Formula  Symmetry  System  Functional  Remark  Result
KLi2Bi  Pmmn, orthorhombic  -  HSE06 hybrid DFT  -  computed bandgap 0.76 eV
MoIr2Al  P4/mmm  -  r2SCAN meta-GGA  -  ρ_calc 14.95 g/cm3; average nearest-neighbor distance 2.623 Å; lattice parameter along the a axis 2.838 Å; length of lattice vector c 6.996 Å; average nearest-neighbor distance at the 12-coordinate Ir site 2.722 Å
TaMnIrAl  F-43m, cubic  ε_[111] = +1.5%, uniaxial  optPBE-vdW  without LO-TO splitting  highest Γ-point phonon frequency 301 cm^-1
ZrW2Mo5  I4/mmm  -  EAM (force field)  -  bulk modulus 259 GPa
ordered MgGe0.5Sn0.5  I4/mmm, tetragonal  -  DFT (PBEsol)  -  basal-plane ρλ 6.731 10⁻¹⁶ Ω m²; out-of-plane (c-axis) ρλ product 10.29 10⁻¹⁶ Ω m²; νH 0.399
In2Ga2N3Sb  R3m  at 4 GPa  HSE12  -  V/N 16.6 A^3/atom
Ge2Sc  Fmmm, orthorhombic  -  rev-vdW-DF2  -  density of states within about 0.4 eV of the Fermi energy 0.660 states/eV per atom
W2CuCS2  P3m1, trigonal  using the Nb2CuCS2 cell parameters  HSE06 hybrid DFT  -  computed bandgap 0.00 eV